Simulation summary

compound & system & theory & remark & result \\
\hline
amorphous Al2O3 with 7.2 OH per nm² & reaction O-H* + MoO2Cl2 → O-MoO2Cl* + HCl at a full inhibitor layer of methanethiol (bound by MeSH + OH* → CH3S* + H2O; 4.5 per nm²), 1.11 nm² cell & HSE06-D3(BJ)//r2SCAN+rVV10 & not checked against measurements; one patch of a glass that a learned potential made; the slab has a lower form & transition-state energy (relative to the separated reactants) 0.23 eV; activation barrier (from the adsorbed state) 1.63 eV; reaction energy (from the separated reactants to the adsorbed products) -0.64 eV; reaction energy (from the separated reactants to the separated products) -0.31 eV \\
bare Ru(0001) & reaction [C5H6O2]H* + Hf(MeCp)2Me(OMe) → [C5H6O2]Hf(MeCp)2(OMe)* + CH4 (Hf(MeCp)2Me(OMe) = methoxo(methyl)bis(methylcyclopentadienyl)hafnium) at a full inhibitor layer of acetylacetone (enol) (bound by Hacac → C5H7O2* + ½ H2; 2.5 per nm²), 1.57 nm² cell & optB88-vdW//r2SCAN+rVV10 & not checked against measurements & transition-state energy (relative to the separated reactants) 0.14 eV; activation barrier (from the adsorbed state) 1.34 eV; reaction energy (from the separated reactants to the adsorbed products) -1.91 eV; reaction energy (from the separated reactants to the separated products) -1.54 eV \\
amorphous SiO$_2$ with 4.1 OH per 100 Å² of surface & reaction O-H* + Ru(EtCp)2 → O-Ru(EtCp)* + EtCpH (Ru(EtCp)2 = bis(ethylcyclopentadienyl)ruthenium) at a full inhibitor layer of tris(dimethylamino)(methyl)silane (bound by SiMe(NMe2)3 + H* → SiC5H15N2* + C2H7N; 1.4 per nm²), 1.45 nm² cell & rev-vdW-DF2//r2SCAN+rVV10 & not checked against measurements; one patch of a glass that a learned potential made; the slab has a lower form & transition-state energy (relative to the separated reactants) 1.70 eV; activation barrier (from the adsorbed state) 2.51 eV; reaction energy (from the separated reactants to the adsorbed products) 0.77 eV; reaction energy (from the separated reactants to the separated products) 2.25 eV \\
bare W(110) & reaction Hf(NMe2)4 → Hf(NMe2)3* + NMe2* (Hf(NMe2)4 = tetrakis(dimethylamido)hafnium) at a full inhibitor layer of pyrrole (bound by pyrrole → C4H4N* + ½ H2; 4.7 per nm²), 1.48 nm² cell & optB88-vdW//r2SCAN+rVV10 & not checked against measurements; from a constrained structure, not a true saddle & transition-state energy (relative to the separated reactants) 3.60 eV; activation barrier (from the adsorbed state) 4.88 eV; shift of the transition-state energy by the inhibitor (inhibited less uninhibited surface, each at its best site) 6.56 eV \\